Computed values

Ga₂AlInO₆ (Cm), superlattice with 1/1 periodicity / GGA-PBEsol / mean distance from Al to its 4 nearest neighbours 1.799 Å / mean distance from In to its 4 nearest neighbours 2.130 Å